{"compound": "Mo3Si", "space_group": "Pm-3n", "system": "V_Si–Cl complex", "method": "DFT (r2SCAN)", "remark": "not checked against measurements", "log₁₀ cv for 50% Cl trapping at 100 °C (cv in vacancies per host atom)": -85.9, "log₁₀ cv for 50% Cl trapping at 400 °C (cv in vacancies per host atom)": -48.3, "log₁₀ cv for 50% Cl trapping at 800 °C (cv in vacancies per host atom)": -30.8}
{"compound": "Au", "space_group": "Fm-3m", "system": "Cl at a vacancy trap site", "method": "r2SCAN+rVV10 on rescaled r2SCAN geometries", "remark": "not checked against measurements; the small cell strains the interstitial, raising its energy", "log₁₀ cv for 50% Cl trapping at 100 °C (cv in vacancies per host atom)": -37.2, "log₁₀ cv for 50% Cl trapping at 400 °C (cv in vacancies per host atom)": -20.8, "log₁₀ cv for 50% Cl trapping at 800 °C (cv in vacancies per host atom)": -13.2}
{"compound": "Mo2C", "space_group": "Pbcn", "system": "V_C–Cl complex", "method": "r2SCAN+rVV10 on rescaled r2SCAN geometries", "remark": "not checked against measurements; the lowest interstitial has a host atom off its site, which may take a high barrier to reach; in the undisturbed crystal it would dissolve less, bind to vacancies more strongly and perhaps move faster", "log₁₀ cv for 50% Cl trapping at 100 °C (cv in vacancies per host atom)": -19.8, "log₁₀ cv for 50% Cl trapping at 400 °C (cv in vacancies per host atom)": -11.1, "log₁₀ cv for 50% Cl trapping at 800 °C (cv in vacancies per host atom)": -7.0}
{"compound": "NbB2", "space_group": "P6/mmm", "system": "V_B–Cl complex", "method": "PBEsol on rescaled r2SCAN geometries", "remark": "not checked against measurements; the real crystal is probably full of vacancies, unlike this ideal one; the small cell strains the interstitial, raising its energy", "log₁₀ cv for 50% Cl trapping at 100 °C (cv in vacancies per host atom)": -47.3, "log₁₀ cv for 50% Cl trapping at 400 °C (cv in vacancies per host atom)": -26.7, "log₁₀ cv for 50% Cl trapping at 800 °C (cv in vacancies per host atom)": -17.1}